formula & symmetry & system & functional & remark & result \\
\hline
La1 N4 Na2 Tc1 & C2 & - & PBEsol & - & energy at which optical absorption first reaches 10 per micrometre 1.935 eV; reflectance (589 nm) 31.60 %; index of refraction n for 589 nm light 3.387; imaginary refractive index (589 nm) 0.750; index of refraction n for 193 nm light 1.714; imaginary refractive index (193 nm) 1.812 \\
(001)-oriented Cu3 Ni1 surface & Pmmn & thickness t = 17.2 Å & r2SCAN & - & vacuum work function 4.8 eV \\
CaMgGe & P4/nmm & - & HSE06 & - & calculated energy gap 0.5 eV \\
S3 Sc6 Se2 Te1 & C2 & - & PBEsol & - & formation enthalpy -1.7 eV per atom \\
K2Pd3Te4 & Fmmm & - & HSE06 & - & calculated widest band gap in the vicinity of the Fermi level 0.991 eV; calculated highest occupied to lowest unoccupied eigenvalue gap 0.991 eV \\
B3 H8 K1 & Cmcm & - & vdW-DF-C09 & - & calculated widest band gap in the vicinity of the Fermi level 5.700 eV; calculated highest occupied to lowest unoccupied eigenvalue gap 5.700 eV \\
CuS2C2O6F6 & P-1 & sheet, 2 layers & HISS & - & calculated energy gap 5.2 eV \\
Sc3Ga2N5 & Immm & (001) surface, 7.7 Å film & r2SCAN+SOC & - & IP 3.0 eV \\
ordered Hf$_{0.5}$Zr$_{0.5}$As$_{0.5}$P$_{0.5}$ & P$\bar{3}$m1 & - & PBEsol & - & electronic density of states near the Fermi level (within about 0.4 eV) 0.258 states/eV per atom \\
(10$\bar{1}$0)-oriented In3 Pt2 surface & P$\bar{3}$m1 & thickness t = 11.8 Å & PBEsol & - & electronic density of states near the Fermi level (within about 0.2 eV) 0.379 states/eV per atom \\
Zr2VSe6 & R-3 & sheet, 2 layers & HISS & doubtful & calculated energy gap 0.3 eV \\
Re1 Se1 Te1 & F$\bar{4}$3m & - & LDA & doubtful: it includes the strain energy of another functional's geometry & formation enthalpy -0.3 eV per atom \\
Pt6 Sn1 Zr1 & P4/mmm & tungsten on the zirconium site, on 1 of 4 sublattice sites & MACE-MPA-0 (machine-learned potential) & - & substitution energy E$_{sub}$ 3.8 eV \\
(110)-oriented Ba2 Cd1 surface & I4/mmm & thickness t = 14.8 Å & HSE06 & - & vacuum work function 2.5 eV \\
B1 Pt1 Rh2 Y1 & P2/m & zirconium on the yttrium site, on 1 of 6 sublattice sites & HSE06 & - & substitution energy E$_{sub}$ 1.0 eV \\
(10$\bar{1}$0)-oriented Mg2 Rh1 Si1 surface & P6$_{3}$/mmc & thickness t = 3.6 Å & r2SCAN & - & γ$_{surf}$ 1.5 J/m^2 \\